DFT results

compound & theory & remark & minimum adatom–S distance at the TS of the lowest-barrier hop [Å] & h$_{TS}$ of the easiest hop (zero at the clean surface's outermost atom) [Å] & Bader partial charge at the lowest-barrier hop's transition state [e] & absolute Hirshfeld spin moment of the adatom at the saddle point of the easiest hop [μB] \\
\hline
single Mn adatom on monolayer MoS$_2$ under 1.5% of biaxial tension & r2SCAN+rVV10 & may depend on the cell and k-mesh; functionals disagree on its spin & 2.48 & 1.82 & 0.80 & 5.49 \\